Calculated properties

Task: estimate the HSE06-D3(BJ)//r²SCAN+rVV10 result for the etch step (*Si)3Si• + NF3(g) → (*Si)3SiF + NF2(g) (the dangling bond taking F from NF3) on (111) surface of silicon with one F atop every top-layer Si atom (1.15 nm² surface cell) (remark: this method missed its lab check on barriers; semilocal DFT tends to lower or remove radicals' barriers).
Answer: activation barrier (from the adsorbed state) 0.28 eV, transition-state energy (relative to the separated reactants) 0.15 eV, reverse barrier (from the adsorbed products) 3.32 eV and overall barrier (largest rise from any state to a later one, desorption included) 0.28 eV

Task: estimate the RPBE//r²SCAN+rVV10 result for the reaction O-AlCl2* + H2O → O-AlCl(OH)* + HCl (co-reactant's ligand exchange; following O-H* + AlCl3 → O-AlCl2* + HCl; the grafted Al is bonded to one O and one OH of the surface) on α-cristobalite SiO2(101) terminated by 4.9 non-geminal single silanol groups per nm² (1.63 nm² surface cell) (remark: r2SCAN+rVV10 missed its lab check on barriers; a higher saddle may lie on the way).
Answer: activation barrier (from the adsorbed state) 1.26 eV, transition-state energy (relative to the separated reactants) 0.66 eV, reverse barrier (from the adsorbed products) 0.60 eV and overall barrier (largest rise from any state to a later one, desorption included) 1.26 eV

Task: estimate the rev-vdW-DF2//r²SCAN+rVV10 result for the reaction PH* → P* + H* (decomposition of an adsorbed fragment; the group's H moves to a surface Ge atom that is bonded to its site) bridging neighbouring atoms of two dimers in one row (Ge and Ge) on otherwise adsorbate-free Si(001)-(2×1) capped by one monolayer of Ge (2.36 nm² surface cell) (remark: r2SCAN+rVV10 missed its lab check on barriers; other bonds change too; the path was followed in a higher electronic state; the surface rearranged as it relaxed).
Answer: activation barrier (from the start of the path) 1.26 eV and reverse barrier 0.49 eV

Q: What does rev-vdW-DF2//r²SCAN+rVV10 give for the reaction F* + RuO4 → RuO4F* (bound by one of its O in the place of that F) on a-Si3N4 with 4.3 F/nm² and 4.3 NH/nm² (1.16 nm² supercell) (remark: r2SCAN+rVV10 missed its lab check on barriers; a higher saddle may lie on the way; its edge-sharing tetrahedra may be unusually reactive; one patch of a glass that a learned potential made; the slab has a lower form)?
A: The activation barrier (from the adsorbed state) is 1.39 eV and the transition-state energy (relative to the separated reactants) is 0.92 eV.